| compound | functional | remark | result |
|---|---|---|---|
| MoO(OH)Cl2 adsorbed on Si-terminated hexagonal MoSi2(10-11) | rev-vdW-DF2 | some starts fell apart, so it may be short-lived | shortest Mo-Si distance (adsorbate Mo, surface Si) 2.45 angstrom; shortest adsorbate-surface Mo-Mo bond length 2.86 angstrom; shortest Cl-Si distance (adsorbate Cl, surface Si) 2.51 angstrom; shortest O-Si distance (adsorbate O, surface Si) 1.73 angstrom; shortest O-Mo distance (adsorbate O, surface Mo) 2.15 angstrom; maximum Mo-Cl bond length within the adsorbate 2.45 angstrom |
| Mo(OH) adsorbed on Si-terminated Mo5Si3(110) | rev-vdW-DF2 | - | shortest Mo-Si distance (adsorbate Mo, surface Si) 2.39 angstrom; shortest adsorbate-surface Mo-Mo bond length 3.03 angstrom; intramolecular Mo–O bond length of the adsorbed species 1.88 angstrom; intramolecular O–H bond length of the adsorbed species 0.97 angstrom |